Computed values

crystal, space group, case, theory, mean distance to the nearest neighbour [Å], distance between the film's outermost nuclei [Å], shortest distance between two atoms [Å]
Al3Co2Cu, P4/mmm, "(101)-oriented surface, 13.4 Å film", PBEsol, 2.432, 12.45, 2.340
GePdZr, Pnma, "(001)-oriented surface, 7.7 Å film", r²SCAN, 2.618, 6.241, 2.536
Al2B2Fe3, Cmmm, "(110)-oriented surface, 8.5 Å film", PBEsol, 2.087, 7.959, 1.723
CuMg2, Fddd, "(010)-oriented surface, 6.7 Å film", r²SCAN, 2.594, 5.942, 2.493